DFT results

Within rev-vdW-DF2, an atomic H adsorbate on the Al termination of Al3Ti(110) after preadsorption of CH3CH(CH3)O to a surface density of 3.6 per nm² (1.4 nm² cell) (remark: this method missed its lab check on clean surfaces) is found to have a formation energy referenced to gas-phase H2 of -0.35 eV and a ΔΔE_ads vs. clean surface (positive = weaker binding) of -0.20 eV.

an O vacancy near the interface of amorphous La2O3 on amorphous SiO2 (5.8 Å into the amorphous SiO2 from interface 2, at a site bonded to 2 Si, Fermi level at the VBM of amorphous La2O3, against O2 molecules) was studied in HSE06 (remark: one site in one model; includes a wider rearrangement of the stack; not converged with the cell's size; an unsure charge correction; not checked against measurements), where its E_f (q = +2) equals -0.04 eV.